Simulation summary

Calculations on Au2 Ca1 Ge2 in I4/mmm (r²SCAN geometry) with r²SCAN yield a ρλ along the a axis at constant λ of 17.5 ×10⁻¹⁶ Ω m², a (ρ₀λ)_c, constant mean free path of 10.5 ×10⁻¹⁶ Ω m² and a constant-mean-free-path ρλ (harmonic mean over the three principal axes) of 14.3 ×10⁻¹⁶ Ω m².
Calculations on antiperovskite La₃AlC (r²SCAN geometry) with LAK yield a ρλ at constant λ of 44.9 ×10⁻¹⁶ Ω m².
Calculations on AuCu3-type LuGa₃ with TASK (remark: not checked against measurements) yield a ρλ at constant λ of 9.04 ×10⁻¹⁶ Ω m².
Calculations on Pd13Tl9 in P-3m1 (r2SCAN structure) with HSE06 yield a ρλ along the a axis at constant λ of 26.8 ×10⁻¹⁶ Ω m², a (ρ₀λ)_c, constant mean free path of 24.9 ×10⁻¹⁶ Ω m² and a constant-mean-free-path ρλ (harmonic mean over the three principal axes) of 26.1 ×10⁻¹⁶ Ω m².
Calculations on Nb4 Ni1 Si1 in P4/mcc (r²SCAN geometry) with LAK yield a ρλ along the a axis at constant λ of 23.3 ×10⁻¹⁶ Ω m², a (ρ₀λ)_c, constant mean free path of 11.2 ×10⁻¹⁶ Ω m² and a constant-mean-free-path ρλ (harmonic mean over the three principal axes) of 17.1 ×10⁻¹⁶ Ω m².
With r²SCAN + spin-orbit coupling, we obtain for WCoB in Pnma (r2SCAN structure, axes b < a < c) a ρλ along the a axis at constant λ of 54.2 ×10⁻¹⁶ Ω m², a resistivity–mean free path product for transport along b, constant-λ approximation of 28.3 ×10⁻¹⁶ Ω m², a (ρ₀λ)_c, constant mean free path of 51.8 ×10⁻¹⁶ Ω m² and a constant-mean-free-path ρλ (harmonic mean over the three principal axes) of 41.0 ×10⁻¹⁶ Ω m².
With r²SCAN, we obtain for LaPt in Cmcm (remark: not checked against measurements) a ρλ along the a axis at constant λ of 11.5 ×10⁻¹⁶ Ω m², a resistivity–mean free path product for transport along b, constant-λ approximation of 15.1 ×10⁻¹⁶ Ω m², a (ρ₀λ)_c, constant mean free path of 8.53 ×10⁻¹⁶ Ω m² and a ρλ averaged over directions at constant λ of 11.1 ×10⁻¹⁶ Ω m².
Calculations on body-centered tetragonal indium (r²SCAN geometry) with PBEsol yield a ρλ along the a axis at constant λ of 7.48 ×10⁻¹⁶ Ω m², a (ρ₀λ)_c, constant mean free path of 7.34 ×10⁻¹⁶ Ω m² and a constant-mean-free-path ρλ (harmonic mean over the three principal axes) of 7.43 ×10⁻¹⁶ Ω m².
Calculations on Cd2 Ga2 Sr1 in I4/mmm (r²SCAN geometry) with LAK yield a ρλ along the a axis at constant λ of 17.5 ×10⁻¹⁶ Ω m², a (ρ₀λ)_c, constant mean free path of 11.5 ×10⁻¹⁶ Ω m² and a constant-mean-free-path ρλ (harmonic mean over the three principal axes) of 14.9 ×10⁻¹⁶ Ω m².
With HSE06, we obtain for CsCl-type ScRu (r²SCAN geometry) a ρλ at constant λ of 7.26 ×10⁻¹⁶ Ω m².
Calculations on Ga4 Nb5 in P6₃/mcm (r²SCAN geometry) with PBEsol yield a ρλ along the a axis at constant λ of 27.1 ×10⁻¹⁶ Ω m², a (ρ₀λ)_c, constant mean free path of 21.1 ×10⁻¹⁶ Ω m² and a constant-mean-free-path ρλ (harmonic mean over the three principal axes) of 24.7 ×10⁻¹⁶ Ω m².
With r²SCAN + spin-orbit coupling, we obtain for Au1 La1 Sn1 in P6₃mc (r²SCAN geometry) (remark: its Fermi surface is small, so slight doping could change this greatly) a ρλ along the a axis at constant λ of 232 ×10⁻¹⁶ Ω m², a (ρ₀λ)_c, constant mean free path of 415 ×10⁻¹⁶ Ω m² and a constant-mean-free-path ρλ (harmonic mean over the three principal axes) of 272 ×10⁻¹⁶ Ω m².
With r²SCAN + spin-orbit coupling, we obtain for Ni1 P2 Ta1 in Pnma (DFT-r2SCAN optimised structure, b0 < a0 < c0) a ρλ along the a axis at constant λ of 21.7 ×10⁻¹⁶ Ω m², a resistivity–mean free path product for transport along b, constant-λ approximation of 25.0 ×10⁻¹⁶ Ω m², a (ρ₀λ)_c, constant mean free path of 38.3 ×10⁻¹⁶ Ω m² and a constant-mean-free-path ρλ (harmonic mean over the three principal axes) of 26.7 ×10⁻¹⁶ Ω m².
With r²SCAN, we obtain for Ca1 Cu2 Ge2 in I4/mmm (remark: not checked against measurements) a ρλ along the a axis at constant λ of 14.7 ×10⁻¹⁶ Ω m², a (ρ₀λ)_c, constant mean free path of 9.64 ×10⁻¹⁶ Ω m² and a ρλ averaged over directions at constant λ of 12.5 ×10⁻¹⁶ Ω m².
Calculations on Ni1 Sc1 in Pm3̄m (r²SCAN geometry) with PBEsol yield a ρλ at constant λ of 7.22 ×10⁻¹⁶ Ω m².
Calculations on Ag5 Ba1 in P6/mmm (r²SCAN geometry) with LAK yield a ρλ along the a axis at constant λ of 22.7 ×10⁻¹⁶ Ω m², a (ρ₀λ)_c, constant mean free path of 8.98 ×10⁻¹⁶ Ω m² and a constant-mean-free-path ρλ (harmonic mean over the three principal axes) of 15.0 ×10⁻¹⁶ Ω m².
With r²SCAN, we obtain for Ag1 Li1 in I4₁/amd (r²SCAN geometry) (remark: the lattice has imaginary phonons at 295 K in one or more functionals) a ρλ along the a axis at constant λ of 10.7 ×10⁻¹⁶ Ω m², a (ρ₀λ)_c, constant mean free path of 11.0 ×10⁻¹⁶ Ω m² and a constant-mean-free-path ρλ (harmonic mean over the three principal axes) of 10.8 ×10⁻¹⁶ Ω m².
With HSE06, we obtain for ScAgGe in P-62m (r2SCAN structure) a ρλ along the a axis at constant λ of 205 ×10⁻¹⁶ Ω m², a (ρ₀λ)_c, constant mean free path of 51.8 ×10⁻¹⁶ Ω m² and a constant-mean-free-path ρλ (harmonic mean over the three principal axes) of 103 ×10⁻¹⁶ Ω m².
Calculations on In1 Li2 Pt1 in F4̄3m with LAK (remark: not checked against measurements) yield a ρλ at constant λ of 9.44 ×10⁻¹⁶ Ω m².
Calculations on Ni2Zn3Si in Fd-3m (r2SCAN structure) with HSE06 yield a ρλ at constant λ of 13.0 ×10⁻¹⁶ Ω m².
With r²SCAN + spin-orbit coupling, we obtain for B2 YIn (r²SCAN geometry) a ρλ at constant λ of 22.6 ×10⁻¹⁶ Ω m².
With LAK, we obtain for 1H-CaAlSi (r²SCAN geometry) a ρλ along the a axis at constant λ of 17.0 ×10⁻¹⁶ Ω m², a (ρ₀λ)_c, constant mean free path of 27.1 ×10⁻¹⁶ Ω m² and a constant-mean-free-path ρλ (harmonic mean over the three principal axes) of 19.4 ×10⁻¹⁶ Ω m².
Calculations on Cu2 Li1 P2 Y1 in P3̄m1 (r²SCAN geometry) with r²SCAN + spin-orbit coupling yield a ρλ along the a axis at constant λ of 94.7 ×10⁻¹⁶ Ω m², a (ρ₀λ)_c, constant mean free path of 83.9 ×10⁻¹⁶ Ω m² and a constant-mean-free-path ρλ (harmonic mean over the three principal axes) of 90.8 ×10⁻¹⁶ Ω m².
With HSE06, we obtain for Ca1 Sn3 in Pm3̄m (r²SCAN geometry) (remark: the lattice has imaginary phonons at 295 K in one or more functionals) a ρλ at constant λ of 19.7 ×10⁻¹⁶ Ω m².
With HSE06, we obtain for Ca1 Ge2 Ni1 in Cmcm (r2SCAN-relaxed structure, c < a < b) a ρλ along the a axis at constant λ of 14.3 ×10⁻¹⁶ Ω m², a resistivity–mean free path product for transport along b, constant-λ approximation of 18.4 ×10⁻¹⁶ Ω m², a (ρ₀λ)_c, constant mean free path of 10.9 ×10⁻¹⁶ Ω m² and a constant-mean-free-path ρλ (harmonic mean over the three principal axes) of 13.9 ×10⁻¹⁶ Ω m².
Calculations on MgNiGe in Pnma with RPBE (remark: not checked against measurements) yield a ρλ along the a axis at constant λ of 21.1 ×10⁻¹⁶ Ω m², a resistivity–mean free path product for transport along b, constant-λ approximation of 10.3 ×10⁻¹⁶ Ω m², a (ρ₀λ)_c, constant mean free path of 15.7 ×10⁻¹⁶ Ω m² and a ρλ averaged over directions at constant λ of 14.5 ×10⁻¹⁶ Ω m².
With LAK, we obtain for Cu2 Mg1 in Fd3̄m (remark: not checked against measurements) a ρλ at constant λ of 7.81 ×10⁻¹⁶ Ω m².
With RPBE, we obtain for C1 Ru3 Sc1 in Pm3̄m (remark: not checked against measurements) a ρλ at constant λ of 12.6 ×10⁻¹⁶ Ω m².
Calculations on 3R-Nb₂CS₂ (r²SCAN geometry) with HSE06 (remark: without dispersion, so weakly bound layers or chains may lie too far apart) yield a ρλ along the a axis at constant λ of 13.3 ×10⁻¹⁶ Ω m², a (ρ₀λ)_c, constant mean free path of 221 ×10⁻¹⁶ Ω m² and a constant-mean-free-path ρλ (harmonic mean over the three principal axes) of 19.3 ×10⁻¹⁶ Ω m².
With RPBE, we obtain for Mo in Im-3m (remark: not checked against measurements) a ρλ at constant λ of 6.20 ×10⁻¹⁶ Ω m².
Calculations on Ba1 Zn5 in Cmcm (r2SCAN-relaxed structure, c < b < a) with r²SCAN + spin-orbit coupling yield a ρλ along the a axis at constant λ of 25.3 ×10⁻¹⁶ Ω m², a resistivity–mean free path product for transport along b, constant-λ approximation of 20.2 ×10⁻¹⁶ Ω m², a (ρ₀λ)_c, constant mean free path of 15.4 ×10⁻¹⁶ Ω m² and a constant-mean-free-path ρλ (harmonic mean over the three principal axes) of 19.5 ×10⁻¹⁶ Ω m².
With LAK, we obtain for Ca1 Ge2 Ni2 in I4/mmm (remark: not checked against measurements) a ρλ along the a axis at constant λ of 9.05 ×10⁻¹⁶ Ω m², a (ρ₀λ)_c, constant mean free path of 11.7 ×10⁻¹⁶ Ω m² and a ρλ averaged over directions at constant λ of 9.78 ×10⁻¹⁶ Ω m².